Calculated properties

* gaseous CF3COOH, name: trifluoroacetic acid: G0W0@ωB97X-D3(BJ)//ωB97X-D3(BJ) binding energy of occupied level 7 counted down from the HOMO, degenerate levels counted once 17.5 eV, binding energy of occupied level 8 counted down from the HOMO, degenerate levels counted once 17.5 eV, binding energy of occupied level 9 counted down from the HOMO, degenerate levels counted once 18.1 eV
* gaseous CBr2, name: dibromomethylene: G0W0@ωB97X-D3(BJ)//ωB97X-D3(BJ) binding energy of occupied level 7 counted down from the HOMO, degenerate levels counted once 19.1 eV
* gaseous YOBr, name: bromooxoyttrium: G0W0@ωB97X-D3(BJ)//ωB97X-D3(BJ) (remark: not checked against measurements) binding energy of occupied level 7 counted down from the HOMO, degenerate levels counted once 22.4 eV, binding energy of occupied level 8 counted down from the HOMO, degenerate levels counted once 24.2 eV, binding energy of occupied level 9 counted down from the HOMO, degenerate levels counted once 32.8 eV
* gaseous BH3(SMe2), name: (dimethyl sulfide)trihydridoboron: G0W0@ωB97X-D3(BJ)//ωB97X-D3(BJ) binding energy of occupied level 7 counted down from the HOMO, degenerate levels counted once 15.4 eV, binding energy of occupied level 8 counted down from the HOMO, degenerate levels counted once 15.7 eV, binding energy of occupied level 9 counted down from the HOMO, degenerate levels counted once 16.2 eV, binding energy of occupied level 10 counted down from the HOMO, degenerate levels counted once 17.2 eV
* gaseous Me2CO, name: acetone: G0W0@ωB97X-D3(BJ)//ωB97X-D3(BJ) binding energy of occupied level 7 counted down from the HOMO, degenerate levels counted once 16.1 eV, binding energy of occupied level 8 counted down from the HOMO, degenerate levels counted once 16.1 eV, binding energy of occupied level 9 counted down from the HOMO, degenerate levels counted once 18.2 eV
* gaseous Zr(NEt2), name: (diethylamido)zirconium: G0W0@ωB97X-D3(BJ)//ωB97X-D3(BJ) (remark: not checked against measurements; a ground state's spin is unsure) binding energy of occupied level 7 counted down from the HOMO, degenerate levels counted once 12.9 eV, binding energy of occupied level 8 counted down from the HOMO, degenerate levels counted once 13.3 eV, binding energy of occupied level 9 counted down from the HOMO, degenerate levels counted once 13.7 eV, binding energy of occupied level 10 counted down from the HOMO, degenerate levels counted once 14.6 eV, binding energy of occupied level 11 counted down from the HOMO, degenerate levels counted once 16.4 eV, binding energy of occupied level 12 counted down from the HOMO, degenerate levels counted once 18.9 eV
* gaseous IrF6, name: iridium hexafluoride: G0W0@ωB97X-D3(BJ)//ωB97X-D3(BJ) (remark: not checked against measurements) binding energy of occupied level 7 counted down from the HOMO, degenerate levels counted once 18.8 eV, binding energy of occupied level 8 counted down from the HOMO, degenerate levels counted once 19.0 eV, binding energy of occupied level 9 counted down from the HOMO, degenerate levels counted once 20.1 eV, binding energy of occupied level 10 counted down from the HOMO, degenerate levels counted once 20.3 eV, binding energy of occupied level 11 counted down from the HOMO, degenerate levels counted once 20.6 eV, binding energy of occupied level 12 counted down from the HOMO, degenerate levels counted once 37.5 eV
* gaseous TiPh(OMe)3, name: trimethoxo(phenyl)titanium: G0W0@ωB97X-D3(BJ)//ωB97X-D3(BJ) (remark: not checked against measurements) binding energy of occupied level 7 counted down from the HOMO, degenerate levels counted once 12.1 eV, binding energy of occupied level 8 counted down from the HOMO, degenerate levels counted once 13.0 eV, binding energy of occupied level 9 counted down from the HOMO, degenerate levels counted once 14.0 eV, binding energy of occupied level 10 counted down from the HOMO, degenerate levels counted once 14.4 eV, binding energy of occupied level 11 counted down from the HOMO, degenerate levels counted once 15.0 eV, binding energy of occupied level 12 counted down from the HOMO, degenerate levels counted once 15.2 eV
* gaseous InH2, name: indium dihydride: G0W0@ωB97X-D3(BJ)//ωB97X-D3(BJ) (remark: not checked against measurements) binding energy of occupied level 7 counted down from the HOMO, degenerate levels counted once 25.0 eV
* gaseous Ni(NMe2), name: (dimethylamido)nickel: G0W0@ωB97X-D3(BJ)//ωB97X-D3(BJ) (remark: not checked against measurements) binding energy of occupied level 7 counted down from the HOMO, degenerate levels counted once 9.0 eV, binding energy of occupied level 8 counted down from the HOMO, degenerate levels counted once 10.6 eV, binding energy of occupied level 9 counted down from the HOMO, degenerate levels counted once 11.3 eV, binding energy of occupied level 10 counted down from the HOMO, degenerate levels counted once 11.6 eV, binding energy of occupied level 11 counted down from the HOMO, degenerate levels counted once 12.6 eV, binding energy of occupied level 12 counted down from the HOMO, degenerate levels counted once 13.3 eV
* gaseous Ti(NMe2)(OH)2, name: (dimethylamido)dihydroxotitanium: G0W0@ωB97X-D3(BJ)//ωB97X-D3(BJ) (remark: not checked against measurements) binding energy of occupied level 7 counted down from the HOMO, degenerate levels counted once 13.7 eV, binding energy of occupied level 8 counted down from the HOMO, degenerate levels counted once 15.0 eV, binding energy of occupied level 9 counted down from the HOMO, degenerate levels counted once 15.3 eV, binding energy of occupied level 10 counted down from the HOMO, degenerate levels counted once 15.5 eV, binding energy of occupied level 11 counted down from the HOMO, degenerate levels counted once 16.0 eV, binding energy of occupied level 12 counted down from the HOMO, degenerate levels counted once 16.8 eV
* gaseous YCl2(NMe2), name: dichloro(dimethylamido)yttrium: G0W0@ωB97X-D3(BJ)//ωB97X-D3(BJ) (remark: not checked against measurements) binding energy of occupied level 7 counted down from the HOMO, degenerate levels counted once 12.3 eV, binding energy of occupied level 8 counted down from the HOMO, degenerate levels counted once 13.4 eV, binding energy of occupied level 9 counted down from the HOMO, degenerate levels counted once 14.2 eV, binding energy of occupied level 10 counted down from the HOMO, degenerate levels counted once 15.3 eV, binding energy of occupied level 11 counted down from the HOMO, degenerate levels counted once 15.9 eV, binding energy of occupied level 12 counted down from the HOMO, degenerate levels counted once 20.1 eV
* gaseous BCl2(NEt2), name: dichloro(diethylamino)borane: G0W0@ωB97X-D3(BJ)//ωB97X-D3(BJ) binding energy of occupied level 7 counted down from the HOMO, degenerate levels counted once 13.2 eV, binding energy of occupied level 8 counted down from the HOMO, degenerate levels counted once 13.6 eV, binding energy of occupied level 9 counted down from the HOMO, degenerate levels counted once 14.0 eV, binding energy of occupied level 10 counted down from the HOMO, degenerate levels counted once 14.1 eV, binding energy of occupied level 11 counted down from the HOMO, degenerate levels counted once 14.9 eV, binding energy of occupied level 12 counted down from the HOMO, degenerate levels counted once 15.4 eV
* gaseous SiMe2Cl, name: chlorodimethylsilicon: G0W0@ωB97X-D3(BJ)//ωB97X-D3(BJ) (remark: not checked against measurements) binding energy of occupied level 7 counted down from the HOMO, degenerate levels counted once 14.4 eV, binding energy of occupied level 8 counted down from the HOMO, degenerate levels counted once 14.9 eV, binding energy of occupied level 9 counted down from the HOMO, degenerate levels counted once 16.0 eV, binding energy of occupied level 10 counted down from the HOMO, degenerate levels counted once 16.5 eV, binding energy of occupied level 11 counted down from the HOMO, degenerate levels counted once 22.6 eV, binding energy of occupied level 12 counted down from the HOMO, degenerate levels counted once 23.1 eV
* gaseous AgCl(N2), name: chloro(dinitrogen)silver: G0W0@ωB97X-D3(BJ)//ωB97X-D3(BJ) (remark: not checked against measurements) binding energy of occupied level 7 counted down from the HOMO, degenerate levels counted once 21.5 eV, binding energy of occupied level 8 counted down from the HOMO, degenerate levels counted once 22.9 eV, binding energy of occupied level 9 counted down from the HOMO, degenerate levels counted once 36.8 eV
* gaseous ClO3, name: chlorine trioxide: G0W0@ωB97X-D3(BJ)//ωB97X-D3(BJ) (remark: not checked against measurements) binding energy of occupied level 7 counted down from the HOMO, degenerate levels counted once 19.0 eV, binding energy of occupied level 8 counted down from the HOMO, degenerate levels counted once 19.4 eV, binding energy of occupied level 9 counted down from the HOMO, degenerate levels counted once 19.6 eV, binding energy of occupied level 10 counted down from the HOMO, degenerate levels counted once 20.4 eV, binding energy of occupied level 11 counted down from the HOMO, degenerate levels counted once 22.6 eV, binding energy of occupied level 12 counted down from the HOMO, degenerate levels counted once 23.6 eV
* gaseous MoEt, name: ethylmolybdenum: G0W0@ωB97X-D3(BJ)//ωB97X-D3(BJ) (remark: not checked against measurements) binding energy of occupied level 7 counted down from the HOMO, degenerate levels counted once 12.4 eV, binding energy of occupied level 8 counted down from the HOMO, degenerate levels counted once 14.1 eV, binding energy of occupied level 9 counted down from the HOMO, degenerate levels counted once 14.7 eV, binding energy of occupied level 10 counted down from the HOMO, degenerate levels counted once 19.4 eV, binding energy of occupied level 11 counted down from the HOMO, degenerate levels counted once 23.3 eV
* gaseous CuCl(PMe3), name: chloro(trimethylphosphine)copper: G0W0@ωB97X-D3(BJ)//ωB97X-D3(BJ) (remark: not checked against measurements) binding energy of occupied level 7 counted down from the HOMO, degenerate levels counted once 13.0 eV, binding energy of occupied level 8 counted down from the HOMO, degenerate levels counted once 14.8 eV, binding energy of occupied level 9 counted down from the HOMO, degenerate levels counted once 15.2 eV, binding energy of occupied level 10 counted down from the HOMO, degenerate levels counted once 15.9 eV, binding energy of occupied level 11 counted down from the HOMO, degenerate levels counted once 16.4 eV, binding energy of occupied level 12 counted down from the HOMO, degenerate levels counted once 19.0 eV
* gaseous CF2=CFCH=CH2, name: 1,1,2-trifluoro-1,3-butadiene: G0W0@ωB97X-D3(BJ)//ωB97X-D3(BJ) binding energy of occupied level 7 counted down from the HOMO, degenerate levels counted once 16.6 eV, binding energy of occupied level 8 counted down from the HOMO, degenerate levels counted once 16.8 eV, binding energy of occupied level 9 counted down from the HOMO, degenerate levels counted once 17.5 eV, binding energy of occupied level 10 counted down from the HOMO, degenerate levels counted once 18.6 eV, binding energy of occupied level 11 counted down from the HOMO, degenerate levels counted once 19.4 eV, binding energy of occupied level 12 counted down from the HOMO, degenerate levels counted once 19.9 eV
* gaseous Sc(OH)(OiPr)2, name: hydroxodiisopropoxoscandium: G0W0@ωB97X-D3(BJ)//ωB97X-D3(BJ) (remark: not checked against measurements) binding energy of occupied level 7 counted down from the HOMO, degenerate levels counted once 13.7 eV, binding energy of occupied level 8 counted down from the HOMO, degenerate levels counted once 14.6 eV, binding energy of occupied level 9 counted down from the HOMO, degenerate levels counted once 15.2 eV, binding energy of occupied level 10 counted down from the HOMO, degenerate levels counted once 15.8 eV, binding energy of occupied level 11 counted down from the HOMO, degenerate levels counted once 16.0 eV, binding energy of occupied level 12 counted down from the HOMO, degenerate levels counted once 19.0 eV
* gaseous CuClBr, name: bromochlorocopper: G0W0@ωB97X-D3(BJ)//ωB97X-D3(BJ) (remark: not checked against measurements) binding energy of occupied level 7 counted down from the HOMO, degenerate levels counted once 12.1 eV, binding energy of occupied level 8 counted down from the HOMO, degenerate levels counted once 12.2 eV, binding energy of occupied level 9 counted down from the HOMO, degenerate levels counted once 12.3 eV, binding energy of occupied level 10 counted down from the HOMO, degenerate levels counted once 12.4 eV, binding energy of occupied level 11 counted down from the HOMO, degenerate levels counted once 12.4 eV, binding energy of occupied level 12 counted down from the HOMO, degenerate levels counted once 13.4 eV
* gaseous Al(iBu)2, name: diisobutylaluminium: G0W0@ωB97X-D3(BJ)//ωB97X-D3(BJ) (remark: not checked against measurements) binding energy of occupied level 7 counted down from the HOMO, degenerate levels counted once 12.4 eV, binding energy of occupied level 8 counted down from the HOMO, degenerate levels counted once 12.6 eV, binding energy of occupied level 9 counted down from the HOMO, degenerate levels counted once 13.3 eV, binding energy of occupied level 10 counted down from the HOMO, degenerate levels counted once 13.7 eV, binding energy of occupied level 11 counted down from the HOMO, degenerate levels counted once 14.4 eV, binding energy of occupied level 12 counted down from the HOMO, degenerate levels counted once 14.6 eV
* gaseous RuF2, name: ruthenium difluoride: G0W0@ωB97X-D3(BJ)//ωB97X-D3(BJ) (remark: not checked against measurements) binding energy of occupied level 7 counted down from the HOMO, degenerate levels counted once 14.0 eV, binding energy of occupied level 8 counted down from the HOMO, degenerate levels counted once 14.3 eV, binding energy of occupied level 9 counted down from the HOMO, degenerate levels counted once 14.5 eV, binding energy of occupied level 10 counted down from the HOMO, degenerate levels counted once 15.8 eV, binding energy of occupied level 11 counted down from the HOMO, degenerate levels counted once 15.9 eV, binding energy of occupied level 12 counted down from the HOMO, degenerate levels counted once 16.9 eV
* gaseous BH(NMe2)2, name: bis(dimethylamino)borane: G0W0@ωB97X-D3(BJ)//ωB97X-D3(BJ) binding energy of occupied level 7 counted down from the HOMO, degenerate levels counted once 14.0 eV, binding energy of occupied level 8 counted down from the HOMO, degenerate levels counted once 14.8 eV, binding energy of occupied level 9 counted down from the HOMO, degenerate levels counted once 15.5 eV, binding energy of occupied level 10 counted down from the HOMO, degenerate levels counted once 16.0 eV, binding energy of occupied level 11 counted down from the HOMO, degenerate levels counted once 17.4 eV